Computed values

1. CdHgZn3S5 (R3m), biaxial ε_∥ = -0.75%, (11-20) plane: PBEsol hole effective mass m_h* harmonically averaged over directions 0.392 mₑ, strain-induced change in total energy 0.958 meV/atom, mean in-plane stress σ_∥ (positive = tensile) -0.834 GPa
2. CdMnZnS3 (Imm2): LDA (remark: not the ground state) hole effective mass m_h* harmonically averaged over directions 0.363 mₑ, largest on-site spin moment 4.440 Bohr magnetons
3. BaCaHf2O6 (P4/mmm), under 10 GPa: PBEsol (remark: doubtful) hole effective mass m_h* harmonically averaged over directions 1.198 mₑ
4. As2SeS2, 2D sheet, biaxial in-plane strain ε = +2%: RPBE hole effective mass m_h* harmonically averaged over directions 1.055 mₑ
5. SnHf3O8 (P3m1), biaxial ε_∥ = -1%, (10-10) plane: PBE (remark: doubtful) hole effective mass m_h* harmonically averaged over directions 1.845 mₑ
6. SnSSe, 2D sheet: optB88-vdW hole effective mass m_h* harmonically averaged over directions 0.386 mₑ
7. SrAs2O6 (P-31m), at the lattice parameters of CaAs2O6: r²SCAN (remark: doubtful) hole effective mass m_h* harmonically averaged over directions 2.763 mₑ
8. Sc2InAlO6 (R3): PBEsol (remark: doubtful) hole effective mass m_h* harmonically averaged over directions 1.775 mₑ
9. Cd2HgZnS4 (P3m1), +1.6% biaxial strain in the (0001) plane: PBE+D3(BJ) hole effective mass m_h* harmonically averaged over directions 0.256 mₑ, strain-induced change in total energy 3.207 meV/atom, mean in-plane stress σ_∥ (positive = tensile) 1.361 GPa
10. Ca2SbTaO6 (I4/m), at 2 GPa: r2SCAN+D3(BJ) hole effective mass m_h* harmonically averaged over directions 0.363 mₑ
11. GaAl2P3 (P3m1): RPBE hole effective mass m_h* harmonically averaged over directions 0.307 mₑ
12. Sr2TiSnO6 (I4/m): r²SCAN (remark: doubtful) hole effective mass m_h* harmonically averaged over directions 1.706 mₑ
13. WMoO6 (P4/n), biaxial ε_∥ = +0.5%, (001) plane: TPSS hole effective mass m_h* harmonically averaged over directions 2.102 mₑ, strain-induced change in total energy -0.073 meV/atom, mean in-plane stress σ_∥ (positive = tensile) 0.384 GPa
14. InAlO3 (R32): r²SCAN (remark: doubtful) hole effective mass m_h* harmonically averaged over directions 1.760 mₑ
15. InS (C2/m): PBE+D3(BJ) hole effective mass m_h* harmonically averaged over directions 0.311 mₑ
16. LaLuAl2O6 (I-42m), biaxial ε_∥ = +2%, (001) plane: PBEsol (remark: doubtful) hole effective mass m_h* harmonically averaged over directions 1.148 mₑ
17. α-LiGaO2 (R-3m): PBEsol+D3(BJ) hole effective mass m_h* harmonically averaged over directions 1.477 mₑ
18. Y2ScGaO6 (R3): r²SCAN (remark: doubtful) hole effective mass m_h* harmonically averaged over directions 2.078 mₑ
19. SnSiO4 (I-4): WC (remark: doubtful) hole effective mass m_h* harmonically averaged over directions 4.546 mₑ
20. Al2TeSe (R3m): PBE+D3(BJ) hole effective mass m_h* harmonically averaged over directions 0.327 mₑ, isotropic shear modulus μ (Hill approximation) 17.06 GPa, Young's modulus (Voigt–Reuss–Hill average) 42.61 GPa, elastic tensor component C11 80.85 GPa, elastic tensor component C12 20.98 GPa
21. Al3Sb2As (P3m1): PBE hole effective mass m_h* harmonically averaged over directions 0.172 mₑ
22. Zn7S6Se (Imm2), biaxial ε_∥ = -1%, (001) plane: LDA hole effective mass m_h* harmonically averaged over directions 0.410 mₑ, strain-induced change in total energy 1.072 meV/atom, mean in-plane stress σ_∥ (positive = tensile) -0.938 GPa
23. Rb4Si2GeCS2 (Cm), +2.4% uniaxial strain along [100]: PBE+D3 (remark: doubtful) hole effective mass m_h* harmonically averaged over directions 2.421 mₑ
24. BaCaLuAsO6 (P4_2/mmc), biaxial ε_∥ = +2%, (001) plane: PBE+D3 (remark: doubtful) hole effective mass m_h* harmonically averaged over directions 1.499 mₑ